Formula; Space group; Theory; λep
CN4NbTi4; No. 186; linear response in r2SCAN; 0.81